Ga2AsSb (#156) (uniaxial strain ε = +2.4% along [11-20]) was studied in HSE, where its volume equals 26.2 Å³ per atom.